IrFe3N (Pm-3m, cubic) by DFT (PBEsol) -> cell volume per atom 10.7 A^3/atom